Computed values

PBE+U run on Sn2NiF6 (Cmce) finished: maximum spin magnetic moment on a single atom = 1.840 Bohr magnetons
PET-OMAD-S (machine-learned potential) run on Hf4ZrRh (P4/mmm) finished: bulk modulus = 103 GPa
rMS-RPBEl run on Ni4Pt4Cu (I4/mmm), biaxially strained by +3% in the (110) plane finished: near-Fermi-level density of states (DOS, window half-width ≈ 0.2 eV) = 1.077 states/eV per atom, spin polarization near the Fermi level = -46.52 %, maximum spin magnetic moment on a single atom = 0.872 Bohr magnetons
PET-OMat-S (machine-learned potential) run on CSe2 (P-3m1) (remark: doubtful: it includes the strain energy of another functional's geometry) finished: structural energy difference relative to the Pbcn form = 656.3 meV atom⁻¹